Computed values

Mg2ZrHfN4 [P2/m]; PBE0; computed direct gap E_g,dir: 2.790 eV